DFT-HSE06 predicts that a CsNaPH(11-20) slab (#156) (slab thickness = 20.3 Å) has a calculated minimum direct band gap of 1.673 eV.

PET-OMat-S (machine-learned potential) predicts that In3P2As (#186) has a formation energy from the elements of -0.2 eV atom⁻¹.

DFT-HSE06 predicts that a Cs dopant on a Ba site in BaRh2Zn2 (#139) (site fraction 1/5) has a N(E) within ~0.4 eV of E_F of 0.287 states/eV per atom.

PET-OMat-S (machine-learned potential) predicts that Sn3TeSeS2 (#2) has a volume per atom of 29 A^3/atom.

TM gives Ga4SiO8 (#12) a calculated bandgap energy of 2.8 eV.

DFT-HSE06 predicts that a Sc4Pt3Ga(11-20) slab (#166) (slab thickness = 4.6 Å) has a N(E) within ~0.2 eV of E_F of 0.578 states/eV per atom.

DFT-r2SCAN predicts that a Zr3CAs(110) slab (#63) (slab thickness = 13.3 Å) has an electron work function of 3.4 eV.

r2SCAN+D3(BJ) gives a freestanding sheet of Ta2W2O11 (#166) (1-layer) an electron affinity of 5.8 eV.

DFT-PBEsol predicts that the (110) surface of NpTe (Fm-3m) (8.6 Å film) (remark: doubtful) has a spin polarisation of the electronic states near the Fermi level of 90.93 %.

DFT-r2SCAN predicts that a CuSe2(11-20) slab (#194) (slab thickness = 9.5 Å) has a N(E) within ~0.2 eV of E_F of 0.560 states/eV per atom.

DFT-r2SCAN predicts that a Bi dopant on a Si site (site 2 of 2) in CaZrIr4Si4 (#123) (site fraction 1/16) has a lattice parameter a of 4.043 Å, a unit-cell parameter c of 10.05 Å, a doped-site bond distance d_avg, averaged over the 5 nearest neighbours of 2.659 Å and a change in cell volume per atom of 2.444 %.

DFT-PBEsol gives HfZnGa6 (#123) a lattice parameter a of 5.876 Å and a unit-cell parameter c of 3.836 Å.